Simulation summary

CB4Cl6O in R3m | MS-B86bl | electron effective mass m* 3.03 m0
SrTaH7 in P21/m, at 9 GPa | LMBJ (remark: doubtful) | electron effective mass m* 2.05 m0
ordered Sr0.5Ca0.5La2O4 in Amm2 | PBEsol | electron effective mass m* 0.93 m0
potassium metaaluminate (KAlO2) in Pbca, (001) plane strained biaxially by -0.8% | PBEsol | electron effective mass m* 0.42 m0